## bilayer of H-MoSTe (Te-Mo-S from the bottom) on WSe2 midway between AbA BaB and AbA CbC stacking, stacking sequence read from the bottom up, capital letters denote anions, lattice-matched by strain
HSE06-D3(BJ) on r2SCAN+rVV10 geometries results
remark: not checked against measurements; sensitive to the layer spacing, which this method didn't relax
total energy referenced to the AbA BaB-stacked structure: 55.18 meV per unit cell

## bilayer of MoSSe (Se-Mo-S from the bottom) on MoSSe (S-Mo-Se from the bottom) in AbA AcA stacking, site order: bottom to top, uppercase = anion
DFT (LDA) results
remark: not checked against measurements
total energy referenced to the AbA BaB-stacked structure: 72.39 meV per unit cell
d_int (distance between the layers' facing atomic planes): 3.770 Å

## bilayer of WSSe (Se-W-S from the bottom) on MoSe2 with its upper layer shifted 5/6 of the cell's long diagonal from AbA AcA stacking, sites lettered from the bottom, anions in capitals, strained to a common lattice, AbA BaB is at 1/3
r2SCAN+rVV10 results
remark: not checked against measurements
total energy referenced to the AbA BaB-stacked structure: 49.48 meV per unit cell
d_int (distance between the layers' facing atomic planes): 3.645 Å
dipole potential step (upper vacuum relative to lower vacuum): -678.6 mV

## an antiparallel bilayer of WS2 on MoS2 in AbA CbC stacking, sites lettered from the bottom, anions in capitals, strained to a common lattice
DFT (LDA) results
remark: not checked against measurements
total energy referenced to the AbA BaB-stacked structure: 27.56 meV per unit cell
d_int (distance between the layers' facing atomic planes): 3.039 Å
dipole potential step (upper vacuum relative to lower vacuum): 38.0 mV
ω_shear (rigid layers): 14.7 1/cm
rigid-layer breathing mode frequency: 28.2 1/cm

## bilayer of WSSe (Se-W-S from the bottom) on MoSSe (S-Mo-Se from the bottom) midway between AbA BaB and AbA CbC stacking, stacking sequence read from the bottom up, capital letters denote anions, lattice-matched by strain
rev-vdW-DF2 results
remark: not checked against measurements; sensitive to the choice of valence shells
total energy referenced to the AbA BaB-stacked structure: 27.23 meV per unit cell
d_int (distance between the layers' facing atomic planes): 3.366 Å

## antiparallel bilayer of MoS2 midway between AbA BaB and AbA CbC stacking, site order: bottom to top, uppercase = anion
optB86b-vdW results
remark: not checked against measurements; sensitive to the choice of valence shells
total energy referenced to the AbA BaB-stacked structure: 20.16 meV per unit cell
d_int (distance between the layers' facing atomic planes): 3.185 Å

## bilayer of WSSe (Se-W-S from the bottom) on WSe2 midway between AbA BaB and AbA CbC stacking, stacking sequence read from the bottom up, capital letters denote anions, lattice-matched by strain
r2SCAN+rVV10 results
remark: not checked against measurements
total energy referenced to the AbA BaB-stacked structure: 23.92 meV per unit cell
d_int (distance between the layers' facing atomic planes): 3.434 Å
dipole potential step (upper vacuum relative to lower vacuum): -699.2 mV

## bilayer of MoSSe (S-Mo-Se from the bottom) on MoSe2 midway between AbA BaB and AbA CbC stacking, stacking sequence read from the bottom up, capital letters denote anions, lattice-matched by strain
HSE06-D3(BJ) on r2SCAN+rVV10 geometries results
remark: not checked against measurements; sensitive to the layer spacing, which this method didn't relax
total energy referenced to the AbA BaB-stacked structure: 31.30 meV per unit cell

## antiparallel bilayer of H-WTe2 on H-MoTe2 with its upper layer shifted 1/6 of the cell's long diagonal from AbA AcA stacking, sites lettered from the bottom, anions in capitals, strained to a common lattice, AbA BaB is at 1/3
r2SCAN+rVV10 results
remark: not checked against measurements
total energy referenced to the AbA BaB-stacked structure: 61.24 meV per unit cell
d_int (distance between the layers' facing atomic planes): 3.950 Å
dipole potential step (upper vacuum relative to lower vacuum): 24.9 mV

## antiparallel bilayer of WS2 in AbA CbC stacking, site order: bottom to top, uppercase = anion
RPA@PBEsol on r2SCAN+rVV10 geometries results
remark: not checked against measurements; sensitive to the layer spacing, which this method didn't relax
total energy referenced to the AbA BaB-stacked structure: 16.02 meV per unit cell

## two-layer heterostack of H-MoSTe atop MoSe2 with an AbA CbC stacking sequence and Te below and S above the upper layer's Mo plane, stacking sequence read from the bottom up, capital letters denote anions, lattice-matched by strain
HSE06-D3(BJ) on r2SCAN+rVV10 geometries results
remark: not checked against measurements; sensitive to the layer spacing, which this method didn't relax
total energy referenced to the AbA BaB-stacked structure: 57.67 meV per unit cell

## bilayer of WSSe (Se-W-S from the bottom) on WSSe (S-W-Se from the bottom) in AbA CbC stacking, site order: bottom to top, uppercase = anion
optB86b-vdW results
remark: not checked against measurements; sensitive to the choice of valence shells
total energy referenced to the AbA BaB-stacked structure: 29.08 meV per unit cell
d_int (distance between the layers' facing atomic planes): 3.377 Å

## an antiparallel bilayer of MoSe2 on WSe2 midway between AbA BaB and AbA CbC stacking, sites lettered from the bottom, anions in capitals, strained to a common lattice
optB86b-vdW results
remark: not checked against measurements; sensitive to the choice of valence shells
total energy referenced to the AbA BaB-stacked structure: 25.01 meV per unit cell
d_int (distance between the layers' facing atomic planes): 3.329 Å

## bilayer of H-WSTe (Te-W-S from the bottom) on WSe2 in AbA AcA stacking, stacking sequence read from the bottom up, capital letters denote anions, lattice-matched by strain
rev-vdW-DF2 results
remark: not checked against measurements; sensitive to the choice of valence shells
total energy referenced to the AbA BaB-stacked structure: 81.54 meV per unit cell
d_int (distance between the layers' facing atomic planes): 3.926 Å

## an antiparallel bilayer of WSe2 with its upper layer shifted 5/12 of the cell's long diagonal from AbA AcA stacking, sites lettered from the bottom, anions in capitals, AbA BaB is at 1/3
r2SCAN+rVV10 results
remark: not checked against measurements
total energy referenced to the AbA BaB-stacked structure: 10.74 meV per unit cell
d_int (distance between the layers' facing atomic planes): 3.335 Å

## antiparallel bilayer of MoSe2 in AbA AcA stacking, site order: bottom to top, uppercase = anion
optB86b-vdW results
remark: not checked against measurements; sensitive to the choice of valence shells
total energy referenced to the AbA BaB-stacked structure: 74.31 meV per unit cell
d_int (distance between the layers' facing atomic planes): 3.757 Å